Calculated properties

We ran DFT (r2SCAN) on Si: the Si(001) surface with 2 F and 1 O added, structure 51a699 and found that its E − E_initial is -4.98 eV.